- hexagonal SnSSe in No. 186, Cl_S defect, on 1 of 8 sublattice sites: r2SCAN+D3(BJ) substitutional energy -0.29 eV
- ε-CoSi, Fe_Si defect, on 1 of 16 sublattice sites: LDA (remark: doubtful: it includes the strain energy of another functional's geometry) substitutional energy 2.13 eV
- tetragonal GaAlSb₂ in No. 122, Ti_Al defect, on 1 of 10 sublattice sites: GAM (remark: doubtful: it includes the strain energy of another functional's geometry) substitutional energy 0.72 eV
- tetragonal TiRhPdGa in No. 119, Sn_Ga defect, on 1 of 8 sublattice sites: GGA-PBEsol substitutional energy 0.62 eV
- tetragonal Nb₃Au₂ in No. 139, vanadium substitutional on Nb (next to 2 Au and 12 Nb), on 1 of 15 sublattice sites: GGA-PBEsol substitutional energy 0.34 eV
- orthorhombic CdSnPSb in No. 24, Fe_Sn defect, on 1 of 8 sublattice sites: HSE substitutional energy 1.07 eV
- trigonal NbB₂ in No. 164, O_B defect, on 1 of 36 sublattice sites: r²SCAN substitutional energy 0.91 eV
- cubic HInO₂ in No. 198, Pb_In defect, on 1 of 8 sublattice sites: GAM substitutional energy 1.91 eV
- Ti2Pt2Cu2InAl in P-4m2, Hf substituting for Ti (14-fold site), 1 in 8: r²SCAN substitutional energy -0.27 eV
- tetragonal Hf₃Ti₂N₅ in No. 139, Sn_Hf defect (site 2 of 2), on 1 of 15 sublattice sites: GGA-PBEsol substitutional energy 6.44 eV
- Cd2Zn4S3Se3 in Pmm2, Te substituting for Se (site 2 of 3), 1 in 6: r²SCAN substitutional energy 0.72 eV
- triclinic Na₂B₂Se₇ in No. 2, Sr_Na defect, on 1 of 8 sublattice sites: r2SCAN+D3(BJ)-ATM substitutional energy -1.32 eV
- rhombohedral InGaZnO₄ in No. 160, Bi_In defect, on 1 of 4 sublattice sites: AM05 (remark: doubtful: it includes the strain energy of another functional's geometry) substitutional energy 1.57 eV
- monoclinic K₂Cr₂O₇ in No. 15, W_Cr defect, on 1 of 8 sublattice sites: r²SCAN substitutional energy -1.59 eV
- rhombohedral MgBe₂Zn₂S₅ in No. 160, Ga_Zn defect (site 2 of 2), on 1 of 6 sublattice sites: HSE (remark: doubtful: it includes the strain energy of another functional's geometry) substitutional energy 2.08 eV
- tetragonal Sr₂Pt₃AgSn₄ in No. 115, Pd_Pt defect (4-fold site), on 1 of 12 sublattice sites: PET-OMat-S (machine-learned potential) substitutional energy 0.07 eV
- trigonal TiCoGe in No. 157, Pd_Ge defect (next to 3 Co and 6 Ti), on 1 of 9 sublattice sites: TM (remark: doubtful: it includes the strain energy of another functional's geometry) substitutional energy 1.94 eV
- Ag3In in C2/m, Zn substituting for In, 1 in 8: GGA-PBEsol substitutional energy 0.16 eV
- tetragonal Mg₂Rh₅GaB₂ in No. 127, Sn_Ga defect, on 1 of 4 sublattice sites: PET-OMat-S (machine-learned potential) substitutional energy 0.67 eV
- trigonal Sn₂PtS₃Se₃ in No. 156, Sb_Sn defect (site 2 of 2), on 1 of 8 sublattice sites: MACE-MPA-0+D3(BJ) (machine-learned potential) substitutional energy 0.79 eV
- orthorhombic BaYAgTe₃ in No. 63, As_Te defect (3-fold site), on 1 of 18 sublattice sites: LDA (remark: doubtful: it includes the strain energy of another functional's geometry) substitutional energy 1.34 eV
- monoclinic HfTi₅N₄O₆ in No. 8, vanadium substitutional on Ti (site 2 of 5), on 1 of 15 sublattice sites: optPBE-vdW (remark: doubtful: it includes the strain energy of another functional's geometry) substitutional energy 2.19 eV
- rhombohedral Ba₄As in No. 166, Sr_Ba defect (12-fold site), on 1 of 28 sublattice sites: PET-OMat-S (machine-learned potential) substitutional energy -0.07 eV
- orthorhombic BaCd₂ in No. 74, Rb_Ba defect, on 1 of 8 sublattice sites: vdW-DF3-opt1 (remark: doubtful: it includes the strain energy of another functional's geometry) substitutional energy 0.99 eV
- tetragonal Zr₂IrNi₃Si₄ in No. 115, Hf_Zr defect, on 1 of 8 sublattice sites: HSE substitutional energy 0.40 eV
- cubic LiScPdSn in No. 216, Tl_Sn defect, on 1 of 8 sublattice sites: GGA-PBEsol substitutional energy 1.14 eV
- tetragonal Ti₂Rh in No. 139, Pd_Rh defect, on 1 of 9 sublattice sites: PET-OMat-S (machine-learned potential) substitutional energy 0.56 eV
- orthorhombic RbKAuBi in No. 40, Sn_Bi defect, on 1 of 8 sublattice sites: mBEEF (remark: doubtful: it includes the strain energy of another functional's geometry) substitutional energy 0.82 eV
- cubic PtIn₂ in No. 225, Mo_Pt defect, on 1 of 8 sublattice sites: LDA (remark: doubtful: it includes the strain energy of another functional's geometry) substitutional energy 3.37 eV
- orthorhombic Ti₂NbB₄ in No. 71, Ta_Nb defect, on 1 of 5 sublattice sites: MS-PBEl (remark: doubtful: it includes the strain energy of another functional's geometry) substitutional energy 0.09 eV
- IrSb in P63/mmc, Ru substituting for Ir, 1 in 24: PET-OMat-S (machine-learned potential) substitutional energy 0.19 eV
- cubic ZrNiBi in No. 216, Pt_Ni defect, on 1 of 8 sublattice sites: SevenNet-l3i5 (machine-learned potential) substitutional energy -1.13 eV